DFT results

the reaction HCOOH* + O* → HCOO* + OH* on Mo(111); optB88-vdW//rev-vdW-DF2 (remark: the same calculation in rev-vdW-DF2 missed its lab check); activation barrier from the separately adsorbed reactants: 0.02 eV
elementary step CH$_2$CCC* + O* → CHCCC* + OH* on Ru(0001); r²SCAN+rVV10//rev-vdW-DF2 (remark: the same calculation in rev-vdW-DF2 missed its lab check); activation barrier from the separately adsorbed reactants: 1.80 eV